Q: What does DFT (PBEsol) give for Y4Ni3PdAs4 in Pmm2?
A: The mean distance from Ni to its 12 nearest neighbours is 3.058 Å.

Task: estimate the DFT (PBEsol) result for the (100) surface plane of ZrWCoSi2 in I-4m2, no. 119 (d_slab = 7.5 Å).
Answer: mean distance to the nearest neighbour 2.440 Å, distance between the film's outermost nuclei 6.102 Å and shortest distance between two atoms 2.307 Å

Q: What does optB88-vdW give for the (010) surface plane of Pt5In in Cmmm, no. 65 (d_slab = 11.9 Å)?
A: The density of states within about 0.2 eV of the Fermi level is 0.986 states/eV per atom.

Task: estimate the hybrid DFT (HSE06) result for GaAlN2 in Pna21.
Answer: theoretical smallest direct gap 4.411 eV

Q: What does DFT (LDA) give for Sb substituting for Si in Hf3Si2 in P4/mbm (1 in 12)?
A: The density of states within about 0.4 eV of the Fermi level is 0.660 states/eV per atom.

Task: estimate the hybrid DFT (HSE06) result for the (110) surface of Nb4VIr5 in P4/mmm (8.0 Å film).
Answer: density of states within about 0.2 eV of the Fermi level 0.796 states/eV per atom

Task: estimate the PBEsol+SOC result for Li2HfTiRh2Pb2 in P-4m2, no. 115.
Answer: theoretical band gap 1.04 eV

Q: What does rMS-RPBEl give for the (110) surface plane of VCr2Mn in F-43m, no. 216 (d_slab = 8.0 Å) (remark: doubtful: it includes the strain energy of another functional's geometry)?
A: The surface energy is 3.32 J/m².